With r²SCAN+rVV10, we obtain for the reaction HfCp2Cl2 → Hf(C5H5)2Cl* + Cl* (HfCp2Cl2 = dichlorobis(cyclopentadienyl)hafnium) on bare TaN(100) (cubic, distorted) (lateral cell area: 1.54 nm²) (remark: a structure isn't fully relaxed; the ideal slab's distortion is peculiar to this cell) a Hf-Cl distance at the transition state (a bond that the reaction breaks) of 3.86 Å, a lower bound on the transition state's imaginary frequency of 62 cm-1 and a zero-point correction to the transition-state energy (relative to the separated reactants) of -0.01 eV.
With r²SCAN+rVV10, we obtain for the reaction O-H* + MoCl5 → O-MoCl4* + HCl at a full inhibitor layer of octylphosphonic acid (bound by OctPO3H2 + OH* → PC8H18O3* + H2O; 4.1 per nm²), less one molecule per cell, on OH-terminated amorphous SiO2 (4.1 OH nm⁻²) (lateral cell area: 1.45 nm²) (remark: an unconfirmed saddle; one patch of a glass that a learned potential made; the reference layer relaxed to a lower form; the slab has a lower form) a Bader charge of the reacting O atom at the transition state of -1.43 e, a Bader charge of the reacting H atom at the transition state of 0.50 e, a Bader charge of the reacting Mo atom at the transition state of 2.25 e and a Bader charge of the reacting Cl atom at the transition state of -0.54 e.
With r²SCAN+rVV10, we obtain for the reaction Ru(tmm)(CO)3 → Ru(tmm)(CO)2* + CO* (Ru(tmm)(CO)3 = tricarbonyl(trimethylenemethane)ruthenium) at a full inhibitor layer of FC6H4NH2 (bound by FC6H4NH2 → C6H5NF* + ½ H2; 2.5 per nm²), less one molecule per cell, on Ru (0001), bare (lateral cell area: 1.57 nm²) (remark: not checked against measurements) a reaction energy (from the separated reactants to the adsorbed products) of -3.50 eV.
With r²SCAN+rVV10, we obtain for the reaction [C5H13O2Si]* + MoCl5 → Cl* + [C5H13O2Si]MoCl4* at a full inhibitor layer of trimethoxy(propyl)silane (bound by Si(nPr)(OMe)3 + H* → SiC5H13O2* + CH4O; 2.5 per nm²) on OH-terminated amorphous HfO2 (6.7 OH nm⁻²) (lateral cell area: 1.19 nm²) (remark: an unconfirmed saddle; one patch of a glass that a learned potential made) a reacting Mo-O distance at the transition state of 2.15 Å, a reacting Cl-Hf distance at the transition state of 2.62 Å, a reacting Mo-Cl distance at the transition state of 3.31 Å and a reacting O-Hf distance at the transition state of 4.81 Å.
With transition-state theory on r²SCAN+rVV10, we obtain for the reaction C4H10O3P* + H2 → BuPO3H2 + H* at a full inhibitor layer of butylphosphonic acid (bound by BuPO3H2 + OH* → PC4H10O3* + H2O; 1.4 per nm²) on a-WO3 with 4.1 OH/nm² (W native oxide model) (surface cell area 1.46 nm², p = 10 Pa) (remark: this method missed its lab check on layers' densities and losses; one patch of a glass that a learned potential made; other bonds change too) a Arrhenius activation energy of desorption of the gaseous product (250 °C) of 1.14 eV, a log10 of the prefactor of desorption of the gaseous product in s⁻¹ (250 °C) of 20.6 and a log10 of the rate constant of desorption of the gaseous product in s⁻¹ (250 °C) of 9.6.
With transition-state theory on rev-vdW-DF2//r²SCAN+rVV10, we obtain for the reaction Ru(EtCp)2 → C14H17Ru* + H* (by C-H scission; Ru(EtCp)2 = bis(ethylcyclopentadienyl)ruthenium) at a full inhibitor layer of butanethiol (bound by BuSH → C4H9S* + ½ H2; 6.1 per nm²), less one molecule per cell, on bare W(110) (1.48 nm² cell, gas at 10 Pa) (remark: not checked against measurements; an unconfirmed saddle; the reference layer relaxed to a lower form; with estimated vibrations) a Arrhenius activation energy of the reaction from the adsorbed state (250 °C) of 1.35 eV, a log10 of the rate constant of the reaction from the adsorbed state in s⁻¹ (250 °C) of -0.4, a log10 of the reverse rate constant in s⁻¹ (250 °C) of 9.0 and a log10 of the reaction probability per collision (250 °C) of -14.6.
Calculations on the reaction Ru(chd)(CO)3 → Ru(chd)(CO)2* + CO* (Ru(chd)(CO)3 = tricarbonyl(1,3-cyclohexadiene)ruthenium) at a full inhibitor layer of aniline (bound by aniline → C6H6N* + ½ H2; 4.5 per nm²) on TiN (100), bare (lateral cell area: 1.78 nm²) with rev-vdW-DF2//r²SCAN+rVV10 (remark: not checked against measurements; from a constrained structure, not a true saddle) yield a transition-state energy (relative to the separated reactants) of 4.41 eV, an activation barrier (from the adsorbed state) of 4.83 eV and a shift of the transition-state energy by the inhibitor (inhibited less uninhibited surface, each at its best site) of 4.87 eV.
With transition-state theory on optB88-vdW//r²SCAN+rVV10, we obtain for Mo(CO)6 adsorbed on a full inhibitor layer of octylphosphonic acid (bound by OctPO3H2 → OctPO3H2*; 4.5 per nm²) on OH-terminated amorphous Al2O3 (7.2 OH nm⁻²) (surface cell area 1.11 nm², p = 10 Pa) (remark: not checked against measurements; one patch of a glass that a learned potential made; the reference layer relaxed to a lower form; the slab has a lower form; with estimated vibrations) a log10 of the equilibrium fractional coverage by the intact molecule, ignoring reactions (250 °C) of -6.8.
Calculations on the reaction AlMe2(OiPr) → AlMe(OiPr)* + Me* (AlMe2(OiPr) = isopropoxodimethylaluminium) on model Ru native oxide: disordered RuO2 overlayer on Ru(0001), 3.8 OH per nm² (lateral cell area: 1.57 nm²) with RPBE//r²SCAN+rVV10 (remark: not checked against measurements; a structure isn't fully relaxed; its electronic state is in doubt; one patch of a glass that a learned potential made; the reference surface relaxed to a lower form) yield a reaction energy (from the separated reactants to the adsorbed products) of -1.06 eV.
With r²SCAN+rVV10, we obtain for tricarbonyl(trimethylenemethane)ruthenium adsorbed on a full inhibitor layer of (dimethylamino)trimethylsilane (bound by SiMe3(NMe2) + H* → SiC3H9* + C2H7N; 2.8 per nm²) on hydroxyl-covered wurtzite ZnO(0001) (bridging OH coverage 5.6 nm⁻²) (lateral cell area: 1.44 nm²) (remark: the polar slab has an unscreened field) a shortest distance from the molecule's C to an inhibitor's H of 2.74 Å, a height of the precursor's Ru above the undisturbed layer's top heavy atom of 3.9 Å and a net Bader charge of the adsorbed molecule of -0.01 e.
Calculations on the reaction MoO2Cl2 → MoOCl2* + O* at a full inhibitor layer of butanethiol (bound by BuSH → C4H9S* + ½ H2; 5.9 per nm²), less one molecule per cell, on bare Mo(110) (1.54 nm² cell, gas at 10 Pa) with transition-state theory on optB88-vdW//r²SCAN+rVV10 (remark: not checked against measurements; from a constrained structure, not a true saddle; its electronic state is in doubt; the adsorbed precursor is ionized, so this holds only at about one per cell; the top may be a constrained point on the way into the layer; with estimated vibrations) yield a Arrhenius activation energy of the reaction from the adsorbed state (400 °C) of 0.18 eV and a log10 of the rate constant of the reaction from the adsorbed state in s⁻¹ (400 °C) of 10.9.
Calculations on bis(cyclopentadienyl)ruthenium adsorbed on β-Si3N4(0001) surface terminated with 6.0 Si-H and 6.0 NH groups per nm² (surface cell area 1.50 nm², p = 10 Pa) with transition-state theory on ωB97M-V//r²SCAN+rVV10 (remark: not checked against measurements) yield a log10 of the equilibrium fractional coverage by the intact molecule, ignoring reactions (250 °C) of -6.3.
Calculations on the reaction CoCp(CO)2 → C7H4CoO2* + H* (by C-H scission; CoCp(CO)2 = dicarbonyl(cyclopentadienyl)cobalt) on Cu (111), bare (lateral cell area: 0.88 nm²) with r²SCAN+rVV10 (remark: this method missed its lab check on barriers) yield a transition-state energy (relative to the separated reactants) of -0.09 eV.
Calculations on the reaction Ru(tmm)(CO)3 → C7H5O3Ru* + H* (by C-H scission; Ru(tmm)(CO)3 = tricarbonyl(trimethylenemethane)ruthenium) on bare WC(0001), ending in W (0.88 nm² cell) with optB88-vdW//r²SCAN+rVV10 (remark: not checked against measurements) yield a reaction energy (from the separated reactants to the adsorbed products) of -6.01 eV.
With HSE06-D3(BJ)//r²SCAN+rVV10, we obtain for the reaction C2H5O* + H2O → EtOH + OH* at a full inhibitor layer of ethanol (bound by EtOH + OH* → C2H5O* + H2O; 4.5 per nm²) on hydroxylated monoclinic ZrO2(-111) with 4.5 bridging OH nm⁻² (lateral cell area: 1.33 nm²) (remark: r2SCAN+rVV10 missed its lab check on layers' densities and losses) a reaction energy (from the separated reactants to the adsorbed products) of -0.39 eV.
Calculations on tricarbonyl(trimethylenemethane)ruthenium adsorbed on a full inhibitor layer of butanethiol (bound by BuSH → C4H9S* + H*; 4.4 per nm²) on clean NiSi(010) facet (space group No. 62 in the Pnma setting, shortest lattice vector b) (lateral cell area: 1.13 nm²) with r²SCAN+rVV10 (remark: not checked against measurements; the slab has a lower form) yield a molecular adsorption energy (negative if bound) of -0.59 eV.
With transition-state theory on optB88-vdW//r²SCAN+rVV10, we obtain for the reaction C4H10O3P* + H2 → BuPO3H2 + H* at a full inhibitor layer of butylphosphonic acid (bound by BuPO3H2 + H* → PC4H10O3* + H2; 5.1 per nm²) on Si(100)-(2×1), with one H on each dimer atom (1.18 nm² cell, gas at 10 Pa) (remark: r2SCAN+rVV10 missed its lab check on layers' densities and losses; an upper limit; from a constrained structure, not a true saddle; with estimated vibrations) a log10 of the net rate per site in s⁻¹, ignoring competing reactions (150 °C) of -27.6, a log10 of the net rate per site in s⁻¹, ignoring competing reactions (250 °C) of -21.6, a log10 of the net rate per site in s⁻¹, ignoring competing reactions (350 °C) of -17.5 and a log10 of the net rate per site in s⁻¹, ignoring competing reactions (450 °C) of -14.5.
Calculations on HfCl4 adsorbed on a full inhibitor layer of pyridine (bound by pyridine → C5H4N* + H*; 2.0 per nm²), less one molecule per cell, on amorphous MoO3 slab with a surface OH density of 4.1 per nm², modeling the native oxide on molybdenum (lateral cell area: 1.46 nm²) with transition-state theory on r²SCAN+rVV10 (remark: not checked against measurements; a better pose may have been missed; one patch of a glass that a learned potential made; with estimated vibrations) yield a Arrhenius activation energy of molecular desorption (250 °C) of 1.77 eV, a log10 of the prefactor of molecular desorption in s⁻¹ (250 °C) of 18.3, a log10 of the rate constant of molecular desorption in s⁻¹ (150 °C) of -2.9, a log10 of the rate constant of molecular desorption in s⁻¹ (250 °C) of 1.2 and a log10 of the rate constant of molecular desorption in s⁻¹ (350 °C) of 3.9.
With optB88-vdW//r²SCAN+rVV10, we obtain for the reaction Ru(tmm)(CO)3 → C7H5O3Ru* + H* (by C-H scission; Ru(tmm)(CO)3 = tricarbonyl(trimethylenemethane)ruthenium) at a full inhibitor layer of butanal (bound by butanal → C4H7O* + ½ H2; 5.4 per nm²) on Pt (111), bare (lateral cell area: 1.67 nm²) (remark: not checked against measurements; the inhibitors move aside, over an unknown barrier; the reference layer relaxed to a lower form) a reaction energy (from the separated reactants to the adsorbed products) of 2.32 eV.
Calculations on the reaction SiCl4 → SiCl3* + Cl* on bare Ge(100), with buckled dimers (p(2×2)) (1.28 nm² cell, gas at 10 Pa) with transition-state theory on optB88-vdW//r²SCAN+rVV10 (remark: r2SCAN+rVV10 missed its lab check on sticking probabilities; a lower path may exist) yield a log10 of the net rate per site in s⁻¹, ignoring competing reactions (150 °C) of -0.3, a log10 of the net rate per site in s⁻¹, ignoring competing reactions (250 °C) of -0.2 and a log10 of the net rate per site in s⁻¹, ignoring competing reactions (350 °C) of -0.2.
With optB88-vdW//r²SCAN+rVV10, we obtain for the reaction C6H11O* + H2O → C6H12O + OH* at a full inhibitor layer of 3-hexyne (bound by hexyne + H* → C6H11*; 2.8 per nm²) on wurtzite CoO(0001) with 5.7 bridging OH per nm² (a model of native cobalt oxide) (lateral cell area: 1.40 nm²) (remark: r2SCAN+rVV10 missed its lab check on layers' densities and losses; a higher saddle may lie on the way; includes a rearrangement of the surface; the top comes before the co-reactant splits; this method nearly closes the oxide's gap) an activation barrier (from the adsorbed state) of 1.34 eV.
Calculations on the reaction O-[C3H9Si]* + HfCl4 → O-HfCl3* + [C3H9Si]Cl at a full inhibitor layer of (dimethylamino)trimethylsilane (bound by SiMe3(NMe2) + H* → SiC3H9* + C2H7N; 3.3 per nm²), less one molecule per cell, on Si0.5Ge0.5(100) surface with each dimer's Si bearing OH and its Ge bearing H, on alternate sides of the dimer row (surface cell area 1.22 nm², p = 10 Pa) with transition-state theory on ωB97M-V//r²SCAN+rVV10 (remark: not checked against measurements; one random arrangement of the alloy; with estimated vibrations) yield a log10 of the net rate per site in s⁻¹, ignoring competing reactions (150 °C) of -14.6, a log10 of the net rate per site in s⁻¹, ignoring competing reactions (250 °C) of -10.3 and a log10 of the net rate per site in s⁻¹, ignoring competing reactions (350 °C) of -8.7.
With r²SCAN+rVV10, we obtain for dicarbonyl(cyclopentadienyl)cobalt adsorbed on a full inhibitor layer of butanethiol (bound by BuSH → C4H9S* + ½ H2; 6.1 per nm²), less one molecule per cell, on bare Co(0001) (1.47 nm² cell) (remark: not checked against measurements) a molecular adsorption energy (negative if bound) of -0.46 eV.
Calculations on the reaction O-H* + Hf(NMe2)4 → O-Hf(NMe2)3* + HNMe2 (Hf(NMe2)4 = tetrakis(dimethylamido)hafnium) at a full inhibitor layer of aniline (bound by aniline + OH* → C6H6N* + H2O; 3.3 per nm²), less one molecule per cell, on hydroxylated h-La2O3(0001) with 10.0 OH nm⁻² (lateral cell area: 1.20 nm²) with HSE06-D3(BJ)//r²SCAN+rVV10 (remark: not checked against measurements; the slab has a lower form; the surface has many forms, and lower ones may exist) yield a transition-state energy (relative to the separated reactants) of 0.06 eV, an activation barrier (from the adsorbed state) of 1.09 eV, a shift of the transition-state energy by the inhibitor (inhibited less uninhibited surface, each at its best site) of 1.98 eV, a reaction energy (from the separated reactants to the adsorbed products) of -0.91 eV and a reaction energy (from the separated reactants to the separated products) of -1.16 eV.